Pd7SnSb2As2 (#139) | r²SCAN | 400–700 nm absorption cross section per volume of a sphere in water in the small-particle limit: 16 μm²/μm³ | 700–1350 nm absorption cross section per volume of a sphere in water in the small-particle limit: 3.2 μm²/μm³
Tl7SbSe6 (#146) | r2SCAN+rVV10 | E_above_hull: 56 meV atom⁻¹ | cohesive energy of the solid: 2.89 eV/atom | density ρ: 7.73 g/cm3 | formation energy with SOC: -0.298 eV/atom
BaPdIn5 (#123) | r²SCAN | ΔHf: -0.4 eV/atom
Ba2AgPuO6 (C2/m) | r2SCAN+U | total magnetic moment per atom: 0.0 μB per atom